DFT results

r²SCAN+U gives CsRbCo2O4 (I-4, #82) a heat of formation of -1.4 eV per atom.
DFT (r2SCAN) gives the (0001) surface of PrPdP (P63/mmc) a specific surface energy of 1.5 J/m².